Task: estimate the optB88-vdW//r²SCAN+rVV10 result for the reaction O-H* + Hf(MeCp)2Me(OMe) → O-Hf(MeCp)2(OMe)* + CH4 (Hf(MeCp)2Me(OMe) = methoxo(methyl)bis(methylcyclopentadienyl)hafnium) on 4H-SiC(0001), with one OH on each top Si atom (0.98 nm² cell) (remark: r2SCAN+rVV10 missed its lab check on barriers; on the hexagonally stacked one of this polytype's two terraces; the saddle may be that of another motion).
Answer: Ea from the adsorbed state 1.10 eV and ETS relative to the separated reactants 0.07 eV

Task: estimate the rev-vdW-DF2//r²SCAN+rVV10 result for the reaction MoO2(acac)* + H2 → MoHO(OH)(acac)* on amorphous MoO3 with 4.1 OH per nm² (a model of molybdenum's native oxide), carrying the product of O-H* + MoO2(acac)2 → O-MoO2(acac)* + Hacac (supercell area of 1.46 nm²) (remark: not checked against measurements; a structure isn't fully relaxed; one patch of a glass that a learned potential made; the precursor's own reaction is doubtful).
Answer: Ea from the adsorbed state 1.74 eV

Task: estimate the optB88-vdW//r²SCAN+rVV10 result for the reaction MoO2Br* + H2 → MoHO2* + HBr on hydroxylated monoclinic ZrO₂(1̄11), with 4.5 bridging OH per nm², carrying the product of O-H* + MoO₂Br₂ → O-MoO₂Br* + HBr (supercell area of 1.33 nm²) (remark: not checked against measurements; the adsorbed and transition states count from slightly different forms of the surface; the reference surface relaxed to a lower form).
Answer: Ea from the adsorbed state 1.73 eV

Task: estimate the r²SCAN+rVV10 result for the reaction C4H11O3Si* + H2 → Si(nBu)(OH)3 + H* at a full inhibitor layer of butyltrihydroxysilane (bound by Si(nBu)(OH)3 → SiC4H11O3* + H*; 2.8 per nm²) on methylated amorphous SiO2 (a model of SiOCH), with 2.8 Si-CH3 and 1.4 OH per nm² (1.45 nm² cell) (remark: this method missed its lab check on layers' densities and losses; one patch of a glass that a learned potential made; the slab may have a lower form).
Answer: Ea from the adsorbed state 2.62 eV, ETS relative to the separated reactants 2.52 eV, reaction energy from the separated reactants to the adsorbed products 1.43 eV, reaction energy from the separated reactants to the separated products 2.42 eV and reaction energy for desorption of the gaseous product 0.99 eV

Task: estimate the optB88-vdW//r²SCAN+rVV10 result for the reaction Ru(chd)(CO)2* + H2 → Ru(chd)(CO)2(H2) (which leaves the surface) on AlN(0001), with NH2 on three in four of the top Al atoms and NH3 on the rest, carrying the product of Ru(chd)(CO)3 → Ru(chd)(CO)2* + CO (supercell area of 1.00 nm²) (remark: not checked against measurements; a barrierless path may exist; the polar slab has an unscreened field; the surface rearranged as it relaxed).
Answer: Ea from the adsorbed state 0.47 eV and ETS relative to the separated reactants 0.11 eV

Task: estimate the optB88-vdW//r²SCAN+rVV10 result for the reaction MoO2(acac)2 → C10H13MoO6* + H* (by C-H scission, with the H going to the surface's N; MoO2(acac)2 = bis(acetylacetonato)dioxomolybdenum) on pristine TiN(100) (supercell area of 1.78 nm²) (remark: r2SCAN+rVV10 missed its lab check on barriers; crowded by its periodic images; the adsorbed molecule has a nearly broken bond).
Answer: Ea from the adsorbed state 1.18 eV

Task: estimate the optB88-vdW//r²SCAN+rVV10 result for the reaction Si-H* + Hf(MeCp)2Me(OMe) → Si-Hf(MeCp)2(OMe)* + CH4 (Hf(MeCp)2Me(OMe) = methoxo(methyl)bis(methylcyclopentadienyl)hafnium) on NH₂/H-terminated Si(100)-(2×1) (one of each per dimer, all NH₂ on the same side of the dimer row) (supercell area of 1.18 nm²) (remark: r2SCAN+rVV10 missed its lab check on barriers; crowded by its periodic images).
Answer: Ea from the adsorbed state 1.62 eV

Q: What does optB88-vdW//r²SCAN+rVV10 give for the reaction Ru(dmpd)* + H2 → RuH(dmpd)* + H* (with that H on an atom that held the fragment) on a-TiO₂:OH (4.1 per nm²) with O-Ru(dmpd)* from the O-H* + Ru(dmpd)2 → O-Ru(dmpd)* + Hdmpd step (supercell area of 1.46 nm²) (remark: not checked against measurements; one patch of a glass that a learned potential made; the precursor's own reaction is doubtful)?
A: The Ea from the adsorbed state is 0.60 eV, the ETS relative to the separated reactants is 0.21 eV and the reaction energy from the separated reactants to the adsorbed products is -0.53 eV.